DFT results

## YSn3 (space group Fm-3m)
DFT (PBEsol) results
volume: 26.6 Å³ per atom